Calculated properties

* aqueous oxidation of the Si-Si bond of SiH(OSiH3)(SiH3)-SiH3 (a cluster model of silicon's native oxide) by ClO⁻, etchant conc. 1 M, single-step oxidation, 3 added explicit H₂O: PBE0-D3(BJ)/SMD//B3LYP-D4 (remark: this method missed its lab check; the change with temperature is unreliable; only the oxidant's O transfer was searched, and its Cl transfer may be much faster) log10 of the Eyring rate per bond in s⁻¹ (80 °C, 1 mol/L of etchant) 3.9
* ordered Hf0.5Zr0.5O2 (Pc), substitutional Co on the Hf site, polar orthorhombic phase, Hf and Zr in alternate (001) planes, charge -1, spin 2, about C1 symmetry, nucleus: Zr with 7 O at 2.00 to 2.29 Å, 3.54 Å from the atom with the most spin: r²SCAN on HSE06 geometries (remark: hardly checked against measurements for such a metal; the isotropic part is numerically unsure by about 3 MHz; the isotropic part lacks core polarization; in a test radical the isotropic part was over 25% off the all-electron value) isotropic ⁹¹Zr hyperfine coupling a -2.09 MHz
* amorphous In-Ga oxide (In:Ga = 1:5), O atom (bonded to 3 Ga at 1.83 to 1.87 Å), defect-free, quenched sample 4: HSE06 on r²SCAN geometries (remark: such values missed their lab check; a learned potential made the glass) quadrupole coupling C_Q of ¹⁷O 5.82 MHz
* HF-mediated Ge–O cleavage of Ge(OH)3-OSiH3 in water (cluster model for the oxide of SiGe), 1 M etchant, 4 more waters treated explicitly, associative channel: r²SCAN-D4/SMD//B3LYP-D4 (remark: this method missed its lab check; the change with temperature is unreliable) log10 of the Eyring rate per bond in s⁻¹ (80 °C, 1 mol/L of etchant) 6.8
* MoO2Cl2 adsorbed on hydroxylated MgO(111), with 13.1 bridging OH per nm², coverage 1.09 per nm², intact: HSE06-D3//r²SCAN+rVV10 (remark: not checked against measurements; a bond of the surface opens) adsorption energy (negative if bound) -1.57 eV
* (0001) surface of InN, hydrogen-terminated away from the reaction site, reaction SiH2Cl2(g) + NH2* → NH(SiH2Cl)* + HCl(g) (exchange with a surface group; the two bonds swap partners) at a surface In atom, H on 3 of every 4 surface atoms, including a neighbouring In, 1.30 nm² slab cell: transition-state theory on HSE06-D3(BJ)//r²SCAN+rVV10 (remark: not checked against measurements; a higher saddle may lie on the way; the products lie above the transition state; the saddle may be that of another motion; the surface rearranged as it relaxed) log10 of the rate of crossing the barrier in s⁻¹ (from the gas at 1 Torr, per free site, 550 °C) 4.5, log10 of the rate of crossing the barrier in s⁻¹ (from the gas at 1 Torr, per free site, 700 °C) 4.3, log10 of the rate constant of crossing the barrier in s⁻¹ (from an intermediate, 400 °C) -0.7, log10 of the rate constant of crossing the barrier in s⁻¹ (from an intermediate, 550 °C) 2.0, log10 of the rate constant of crossing the barrier in s⁻¹ (from an intermediate, 700 °C) 3.8
* interstitial O defect in the near-interface region of an amorphous Al2O3/bixbyite In2O3(001) stack, depth 2.7 Å in a-Al2O3 from interface 2, q = +2: 1 Al, 1 In and 1 O neighbours, q = -2: 2 Al and 2 In neighbours: DFT-HSE06 (remark: one site in one model; one charge is only metastable; the defect moves or rebonds away from this site; not converged with the cell's size; its depth differs with its charge; this method missed its lab check; includes rebonding) mass-weighted displacement ΔQ between the charge states (0/-1) 9.8 amu^½ Å
* association complex formed by SiHCl(CH3)2 and BH3 in the gas phase before they exchange ligands to yield SiH2ClCH3 and BH2CH3, spin multiplicity 1: PW6B95-D3(BJ)//ωB97X-D3(BJ) (remark: not checked against measurements) enthalpy at 298 K relative to the separated reactants -70.7 kJ/mol
* low-density a-InGaZnO4 (ρ = 5.24 g/cm³), Ga atom (neighbours O at 1.79, 1.82 and 1.85 Å; H at 1.84 Å; nearest metal Ga at 3.29 Å; 1.83 Å from the defect) at an O vacancy holding one H (charge 0; as H on metal; the missing O was bonded to 2 Ga and 1 Zn; nearest metals Ga at 1.8 Å, Ga at 1.8 Å, In at 3.0 Å, Zn at 3.1 Å and Zn at 4.0 Å): LAK on r²SCAN geometries (remark: not checked against measurements; a learned potential made the glass; the isotropic part lacks core polarization; this form is never the stable one in HSE06) isotropic ⁶⁹Ga hyperfine coupling -13.7 MHz, principal ⁶⁹Ga hyperfine value (smallest in size) -4.6 MHz, principal ⁶⁹Ga hyperfine value (middle in size) -18.0 MHz, principal ⁶⁹Ga hyperfine value (largest in size) -18.6 MHz
* W at the Σ7 (321)[-111] symmetric tilt grain boundary in fcc Cu, 1.05 solute atoms per nm²: DFT-PBEsol (remark: the same calculation in r2SCAN missed its lab check) segregation energy from its most stable site in bulk Cu (negative if bound) (most stable site) -0.54 eV
* amorphous In-Zn-O with In:Zn = 1:2, O atom (neighbours Zn at 2.03 Å (which has 5 O), In at 2.14 Å (6 O), Zn at 2.15 Å (4 O), In at 2.19 Å (5 O)), quenched, defect-free, sample ID 4, 1 eV broadening applied, energy calibrant: measured ZnO peak: r²SCAN with a full core hole (remark: such values missed their lab check; a learned potential made the glass) onset of the O K-edge absorption (where the cross-section reaches 0.25 Mb) 531.48 eV, centroid of the O K-edge absorption (over 528 to 548 eV) 538.38 eV, peak energy of the O K-edge absorption (1st of 2 peaks) 533.8 eV, peak energy of the O K-edge absorption (2nd of 2 peaks) 539.3 eV
* reaction SiCl* → Cl* + Si* on Ru/Si-terminated CsCl-type RuSi(110) precovered with 14.4 Si per nm², 0.97 nm² surface supercell: rev-vdW-DF2 (remark: this method missed its lab check on clean surfaces' barriers; the surface itself rearranges; an adsorbed state may be short-lived; the barrier may be too high, as the path starts above the reactants' lowest state; the saddle has no imaginary mode on a rigid slab) activation barrier from the adsorbed reactant 1.07 eV, reverse activation barrier from the separately adsorbed products 1.05 eV